N on Si's site with added H near the interface of nitrided SiO2 on Si(001) (7.6 Å deep in Si, measured from interface 1) was studied in DFT-HSE06 (remark: one site in one model; the passivant doesn't stay bonded at the defect; not checked against measurements), where its ΔE_pass (molecular H2 reference, EF at Si midgap, negative if exothermic) equals -0.68 eV.